DFT results

Formula & Symmetry & Method & Remark & ΔE$_{mix}$ vs. I4/mmm RhPt$_{2}$Cu$_{5}$ and I4/mmm RhPt$_{2}$Ni$_{5}$ [meV/atom] \\
\hline
monoclinic Ni$_{3}$Cu$_{2}$Pt$_{2}$Rh & C2/m, no. 12 & LDA & doubtful: it includes the strain energy of another functional's geometry & -16.88 \\